ditantalum silicide (Ta2Si) [I4/mcm], -1.6% uniaxial strain parallel to [100]
functional: r2SCAN+SOC
D(E) averaged from about 0.2 eV below to about 0.2 eV above EF: 0.400 states/eV per atom

TaMo2Se2Te4 [P3m1]
functional: rev-vdW-DF2
D(E) averaged from about 0.2 eV below to about 0.2 eV above EF: 0.422 states/eV per atom

ordered ScZr0.5Ti0.5Co2 [P4/mmm]
functional: BEEF-vdW
D(E) averaged from about 0.2 eV below to about 0.2 eV above EF: 0.503 states/eV per atom
spin polarization ratio near the Fermi energy: 53.12 %
maximum local spin moment: 0.885 μ_B

Ca2TaZrO6 [R3]
functional: DFT-HSE06
D(E) averaged from about 0.2 eV below to about 0.2 eV above EF: 0.251 states/eV per atom

inverse Heusler Ti2FeGa [F-43m]
functional: DFT-r2SCAN
D(E) averaged from about 0.2 eV below to about 0.2 eV above EF: 1.642 states/eV per atom
Fermi velocity averaged over the Fermi surface: 1.526 10⁵ m/s

RuPtPdSi3 [P4mm]
functional: LAK
D(E) averaged from about 0.2 eV below to about 0.2 eV above EF: 0.353 states/eV per atom

Ru4Ni5 [I4/mmm]
functional: MS0
D(E) averaged from about 0.2 eV below to about 0.2 eV above EF: 1.385 states/eV per atom

LaRuZn4 [F-43m]
functional: DFT-r2SCAN
D(E) averaged from about 0.2 eV below to about 0.2 eV above EF: 0.577 states/eV per atom

La3Te4 [R-3m]
functional: rVV10
D(E) averaged from about 0.2 eV below to about 0.2 eV above EF: 0.396 states/eV per atom
modulus of rigidity (Hill average): 12.11 GPa
polycrystalline Young's modulus (Hill): 32.03 GPa
elastic constant C11: 54.47 GPa
elastic constant C12: 19.78 GPa
elastic constant C13: 20.95 GPa

ScTlTe3 [Cmc21]
functional: DFT (LDA)
D(E) averaged from about 0.2 eV below to about 0.2 eV above EF: 0.138 states/eV per atom

CaAg6Ge2 [P4/mmm], at the lattice parameters of CaAg6Sn2
functional: DFT-PBEsol
D(E) averaged from about 0.2 eV below to about 0.2 eV above EF: 0.282 states/eV per atom

FeTi2Te4 [C2/m]
functional: DFT-r2SCAN
D(E) averaged from about 0.2 eV below to about 0.2 eV above EF: 0.801 states/eV per atom
modulus of rigidity (Hill average): 47.81 GPa
polycrystalline Young's modulus (Hill): 117.2 GPa
Poisson's ratio (Hill): 0.226
longitudinal acoustic velocity (polycrystalline average): 4.376 km s⁻¹
polycrystalline transverse sound velocity: 2.605 km s⁻¹

Hf3Mo4 [I4/mmm]
functional: r2SCAN-L
D(E) averaged from about 0.2 eV below to about 0.2 eV above EF: 1.331 states/eV per atom

Ti3RuZn2 [P4/mmm], +3% uniaxial strain parallel to [001]
functional: DFT-HSE06
D(E) averaged from about 0.2 eV below to about 0.2 eV above EF: 0.239 states/eV per atom

α-Sr2VO4 [I4/mmm]
functional: TPSS
D(E) averaged from about 0.2 eV below to about 0.2 eV above EF: 0.323 states/eV per atom
spin polarization ratio near the Fermi energy: 86.48 %
maximum local spin moment: 0.856 μ_B

ScZrBi [P4/nmm]
functional: DFT-r2SCAN
D(E) averaged from about 0.2 eV below to about 0.2 eV above EF: 0.861 states/eV per atom
modulus of rigidity (Hill average): 32.80 GPa
polycrystalline Young's modulus (Hill): 86.67 GPa
elastic constant C11: 100.2 GPa
elastic constant C12: 66.37 GPa
elastic constant C13: 62.34 GPa

palladium monosilicide (PdSi) [Pm-3m]
functional: rev-vdW-DF2
D(E) averaged from about 0.2 eV below to about 0.2 eV above EF: 0.368 states/eV per atom
Fermi velocity averaged over the Fermi surface: 8.806 10⁵ m/s
total-energy difference E − E_Pnma: 274.7 meV per atom

Ta4Mo3 [I4/mmm]
functional: DFT-r2SCAN
D(E) averaged from about 0.2 eV below to about 0.2 eV above EF: 0.841 states/eV per atom

PdTi2Te4 [C2/m]
functional: rMS-RPBEl
D(E) averaged from about 0.2 eV below to about 0.2 eV above EF: 0.686 states/eV per atom

Co2AgCu3 [P4/mmm], at the lattice parameters of Pt2AgCu3
functional: DFT-r2SCAN
D(E) averaged from about 0.2 eV below to about 0.2 eV above EF: 0.462 states/eV per atom
spin polarization ratio near the Fermi energy: -35.98 %
maximum local spin moment: 1.934 μ_B

AgCuCd4 [C2/m], at the lattice parameters of AgCuZn4
functional: HISS
D(E) averaged from about 0.2 eV below to about 0.2 eV above EF: 0.152 states/eV per atom

Ti3STe5 [P3m1], +3% biaxial strain in the (0001) plane
functional: BEEF-vdW
D(E) averaged from about 0.2 eV below to about 0.2 eV above EF: 0.586 states/eV per atom

Pt3CuGe6 [R-3m], on the lattice of Pt3CuSi6
functional: DFT-PBEsol
D(E) averaged from about 0.2 eV below to about 0.2 eV above EF: 0.286 states/eV per atom

Mn6NiAs2 [P-62m]
functional: DFT-HSE06
D(E) averaged from about 0.2 eV below to about 0.2 eV above EF: 0.334 states/eV per atom
spin polarization ratio near the Fermi energy: -38.56 %
maximum local spin moment: 4.483 μ_B

ZnInF6 [R-3], +1.2% uniaxial strain parallel to [0001]
functional: DFT-PBEsol
D(E) averaged from about 0.2 eV below to about 0.2 eV above EF: 1.073 states/eV per atom
strain energy per atom: 0.457 meV per atom
uniaxial stress (tension positive): 0.457 GPa

Nb3Ru [Cmcm], biaxial ε∥ = +3%, (001) plane
functional: DFT-PBEsol
D(E) averaged from about 0.2 eV below to about 0.2 eV above EF: 0.614 states/eV per atom
strain energy per atom: 26.02 meV per atom
average in-plane normal stress (+ tensile, − compressive): 8.497 GPa

Zr3Pd3Al2Ga [Amm2]
functional: WC
D(E) averaged from about 0.2 eV below to about 0.2 eV above EF: 0.443 states/eV per atom

AlYCu2 [Fm-3m]
functional: AM05
D(E) averaged from about 0.2 eV below to about 0.2 eV above EF: 0.375 states/eV per atom
Fermi velocity averaged over the Fermi surface: 6.151 10⁵ m/s

Pt2Pd3Si4 [P3m1], under 5 GPa
functional: PBEsol+SOC
D(E) averaged from about 0.2 eV below to about 0.2 eV above EF: 0.379 states/eV per atom

Ta6PdPt [Pm-3], +1.6% uniaxial strain parallel to [111]
functional: DFT-HSE06
D(E) averaged from about 0.2 eV below to about 0.2 eV above EF: 0.696 states/eV per atom

WPt4 [I4/m], biaxial ε∥ = -1.2%, (110) plane
functional: OFR2
D(E) averaged from about 0.2 eV below to about 0.2 eV above EF: 0.827 states/eV per atom

Ir2CuAl4 [R-3m], biaxial ε∥ = +1.5%, (0001) plane
functional: rMS-RPBEl
D(E) averaged from about 0.2 eV below to about 0.2 eV above EF: 0.240 states/eV per atom